Simulation summary

[GGA-PBEsol] Co5Al2 in R-3m: vt (polycrystal) = 2.983 km s⁻¹, θD from elastic constants = 447.5 K